compound; space group; method; remark; bulk-to-shear modulus ratio; speed of sound (longitudinal) [km/s]; transverse speed of sound [km/s]; mean acoustic wave velocity [km/s]; Debye temperature TD [K]; theoretical minimum κL [W/m-K]
Mg3CoPd2Sn3; P-62m; r2SCAN meta-GGA; metallic, and in good metals electrons carry most of the heat; 2.29; 4.51; 2.37; 2.65; 301; 0.75
MnPO4; C2/c; r2SCAN+U; -; 1.43; 6.79; 4.09; 4.52; 605; 1.7
In4S3; Pnnm; r2SCAN+rVV10; -; 1.81; 3.47; 1.96; 2.18; 221; 0.48
BaAgAu2Si; P4/mmm; r2SCAN meta-GGA; metallic, and in good metals electrons carry most of the heat; 5.62; 2.99; 1.14; 1.29; 132; 0.35
CaAg2SnS4; I-42m; r2SCAN+rVV10; -; 6.53; 3.77; 1.35; 1.53; 155; 0.42
SrAg2SiTe4; I222; r2SCAN+rVV10; -; 2.61; 2.97; 1.50; 1.68; 161; 0.34
SrMg2Pd2; I4/mmm; r2SCAN meta-GGA; metallic, and in good metals electrons carry most of the heat; 2.48; 4.20; 2.15; 2.41; 256; 0.60
K6CoSe4; P63mc; r2SCAN+rVV10; -; 2.05; 3.61; 1.96; 2.19; 207; 0.42
Sc5HfPd6; Immm; r2SCAN meta-GGA; metallic, and in good metals electrons carry most of the heat; 3.30; 4.67; 2.17; 2.44; 277; 0.73
IrIn3; P42/mnm; r2SCAN meta-GGA; metallic, and in good metals electrons carry most of the heat; 1.82; 4.10; 2.31; 2.57; 271; 0.61
Mn2PtGa; P4/mmm; r2SCAN meta-GGA; metallic, and in good metals electrons carry most of the heat; 2.34; 4.46; 2.33; 2.60; 318; 0.85
Sc2TaRu3; Cmmm; r2SCAN meta-GGA; metallic, and in good metals electrons carry most of the heat; 1.97; 5.68; 3.12; 3.48; 411; 1.0
Rb2Mo3As3; P-6m2; r2SCAN+rVV10; metallic, and in good metals electrons carry most of the heat; 1.67; 3.72; 2.15; 2.38; 240; 0.51
AgPdF3; P21/m; r2SCAN meta-GGA; -; 4.00; 3.00; 1.30; 1.47; 181; 0.53
La2NiRh4As3; P-4m2; r2SCAN meta-GGA; metallic, and in good metals electrons carry most of the heat; 2.87; 4.89; 2.39; 2.68; 304; 0.78
NaNp2F9; Pnma; r2SCAN meta-GGA; -; 2.31; 4.32; 2.26; 2.53; 314; 0.85
BaV10O15; Cmce; r2SCAN+U; -; 1.91; 7.52; 4.17; 4.65; 626; 1.8
RhIrP; F-43m; r2SCAN meta-GGA; metallic, and in good metals electrons carry most of the heat; 2.71; 5.66; 2.81; 3.16; 389; 1.1
NaNi(SO4)F·2H2O; P21/m; r2SCAN+U; -; 2.03; 5.37; 2.93; 3.27; 459; 1.4
Sr3InCrO6; R-3c; r2SCAN+U; -; 1.73; 6.07; 3.47; 3.86; 479; 1.3
Li2AlO(BO3); P21/c; r2SCAN meta-GGA; -; 1.94; 7.32; 4.05; 4.51; 621; 1.8
Nb2CSe2; P-3m1; r2SCAN+rVV10; metallic, and in good metals electrons carry most of the heat; 1.42; 4.51; 2.72; 3.00; 345; 0.82
La2HfN2Se2; I4/mmm; r2SCAN meta-GGA; -; 1.57; 5.01; 2.94; 3.26; 357; 0.82
Zr2V4Al3N3; C2/c; r2SCAN meta-GGA; metallic, and in good metals electrons carry most of the heat; 1.28; 7.73; 4.78; 5.27; 670; 1.8
Zr4Co2AsP; Pm; r2SCAN meta-GGA; metallic, and in good metals electrons carry most of the heat; 1.71; 5.99; 3.43; 3.81; 440; 1.1
BiGa2SbO8; Cmmm; r2SCAN meta-GGA; -; 2.04; 6.64; 3.61; 4.03; 535; 1.5
SrCa3F8; Pm-3m; r2SCAN meta-GGA; -; 2.08; 6.29; 3.40; 3.79; 468; 1.2
YPt4In; F-43m; r2SCAN meta-GGA; metallic, and in good metals electrons carry most of the heat; 3.05; 4.14; 1.98; 2.22; 252; 0.65
Cr2(CN2)3; R-3c; r2SCAN meta-GGA; -; 2.24; 7.49; 3.96; 4.42; 591; 1.7
SrIrZnSn; R3m; r2SCAN meta-GGA; metallic, and in good metals electrons carry most of the heat; 2.33; 3.69; 1.93; 2.16; 222; 0.50
NiOF3; P-1; r2SCAN+U+rVV10; -; 2.00; 3.60; 1.97; 2.20; 288; 0.81
EuZn5; P6/mmm; r2SCAN meta-GGA; metallic, and in good metals electrons carry most of the heat; 1.69; 4.13; 2.37; 2.64; 302; 0.73